Simulation summary

With AK13, we obtain for MgZnSi2P4 in I-4 a hole effective mass (harmonic mean over directions) of 0.467 m_0.
With DFT-LDA, we obtain for cubic potassium palladium hydride (K2PdH6) in #225 (remark: doubtful) a hole effective mass (harmonic mean over directions) of 2.237 m_0.
Calculations on RbKAuSb in P21/m with HSE06 hybrid DFT (remark: doubtful) yield a hole effective mass (harmonic mean over directions) of 1.561 m_0.
With GGA-PBEsol, we obtain for triclinic Rb3LuBr4Cl2 in #2 (remark: doubtful) a hole effective mass (harmonic mean over directions) of 4.241 m_0.
With MGGAC, we obtain for orthorhombic strontium hafnium telluride (Sr2HfTe4) in #55 a hole effective mass (harmonic mean over directions) of 0.457 m_0.
With r2SCAN+D3(BJ), we obtain for trigonal Mg4STe3 in #156 a hole effective mass (harmonic mean over directions) of 0.576 m_0.
Calculations on cubic potassium silver zirconium selenide (KAg3ZrSe4) in #215 with r2SCAN meta-GGA yield a hole effective mass (harmonic mean over directions) of 0.715 m_0.
Calculations on rhombohedral ZnCd4S2Te3 in #160 with EV93 yield a hole effective mass (harmonic mean over directions) of 0.332 m_0.
With GGA-PBEsol, we obtain for trigonal potassium cadmium thallium chloride (KCdTlCl6) in #149 (remark: doubtful: two programs disagree under PBEsol) a hole effective mass (harmonic mean over directions) of 4.995 m_0.
Calculations on tetragonal Ga3BN2P2 in #115 with r2SCAN meta-GGA (remark: doubtful) yield a hole effective mass (harmonic mean over directions) of 0.283 m_0.
Calculations on tetragonal AgAl3P2Te2 in #115 with GGA-PBEsol yield a hole effective mass (harmonic mean over directions) of 0.560 m_0, a Hill-averaged shear modulus GH of 25.31 GPa, a Young's modulus E in the Hill approximation of 67.32 GPa, an elastic constant C11 of 110.5 GPa and an elastic constant C12 of 33.03 GPa.
Calculations on rhombohedral Bi2Sb2S3Se3 in #160 with rVV10 yield a hole effective mass (harmonic mean over directions) of 0.406 m_0.
With GGA-PBEsol, we obtain for monoclinic scandium yttrium aluminum oxide (ScY2AlO6) in #12 a hole effective mass (harmonic mean over directions) of 1.036 m_0, a Hill-averaged shear modulus GH of 76.82 GPa, a Young's modulus E in the Hill approximation of 201.9 GPa, a Poisson's ratio νH in the Hill approximation of 0.314 and a longitudinal acoustic velocity (polycrystalline average) of 7.424 km s⁻¹.
With GGA-PBEsol, we obtain for Mg3CdZn4Te8 in P3m1 a hole effective mass (harmonic mean over directions) of 0.321 m_0, a Hill-averaged shear modulus GH of 16.28 GPa, a Young's modulus E in the Hill approximation of 43.31 GPa, an elastic constant C11 of 65.68 GPa and an elastic constant C12 of 32.24 GPa.
With HISS, we obtain for trigonal BaRhAsO6 in #149 a hole effective mass (harmonic mean over directions) of 1.759 m_0 and a largest atomic spin magnetic moment of 1.099 μ_B.
With r2SCAN+D3(BJ), we obtain for Li2Mg2InGaO6 in C2 a hole effective mass (harmonic mean over directions) of 1.196 m_0.
Calculations on rhombohedral scandium gallium fluoride (ScGaF6) in #148 with DFT-LDA (remark: doubtful) yield a hole effective mass (harmonic mean over directions) of 9.316 m_0.
With AK13, we obtain for orthorhombic Li4CuNF2 in #71 a hole effective mass (harmonic mean over directions) of 1.133 m_0.
Calculations on tetragonal silver indium fluoride (Ag5InF8) in #82 with r2SCAN meta-GGA (remark: doubtful) yield a hole effective mass (harmonic mean over directions) of 3.275 m_0.
With r2SCAN meta-GGA, we obtain for TiRhAs in F-43m a hole effective mass (harmonic mean over directions) of 0.545 m_0.
Calculations on Cs2BaZn2Se3S in Cm with rev-vdW-DF2 (remark: doubtful) yield a hole effective mass (harmonic mean over directions) of 0.713 m_0.
With GGA-PBEsol, we obtain for rhombohedral BaSrAsBr in #160 (remark: doubtful) a hole effective mass (harmonic mean over directions) of 1.490 m_0.
Calculations on trigonal Cd6SSeTe4 in #156 with GGA-PBEsol (remark: doubtful: the gap is so narrow that the bands may be inverted) yield a hole effective mass (harmonic mean over directions) of 0.124 m_0.
With r2SCAN meta-GGA, we obtain for rhombohedral SnPb3SSe3 in #160 (remark: doubtful) a hole effective mass (harmonic mean over directions) of 0.111 m_0.
With r2SCAN meta-GGA, we obtain for monoclinic CaPtAs2O8 in #12 (remark: doubtful) a hole effective mass (harmonic mean over directions) of 2.594 m_0.
With mTASK, we obtain for rhombohedral calcium magnesium tin oxide (CaMgSn2O6) in #146 (remark: doubtful) a hole effective mass (harmonic mean over directions) of 3.961 m_0.
Calculations on monoclinic Cu2Ge3O8 in #12 with r2SCAN meta-GGA (remark: not the ground state; doubtful) yield a hole effective mass (harmonic mean over directions) of 1.911 m_0.
With r2SCAN meta-GGA, we obtain for tetragonal lithium barium phosphide (Li2BaP2) in #139 a hole effective mass (harmonic mean over directions) of 0.500 m_0.
Calculations on MgY2GeN4 in I-42m with M11-L yield a hole effective mass (harmonic mean over directions) of 1.923 m_0.
Calculations on Sb3GaS3Se3 in R3 with HLE16 yield a hole effective mass (harmonic mean over directions) of 2.957 m_0.
Calculations on monoclinic sodium lanthanum scandium telluride (Na2LaScTe4) in #10 with r2SCAN+rVV10 yield a hole effective mass (harmonic mean over directions) of 0.408 m_0.
Calculations on trigonal GeInSbSe in #156 with r2SCAN+D3(BJ) yield a hole effective mass (harmonic mean over directions) of 0.198 m_0.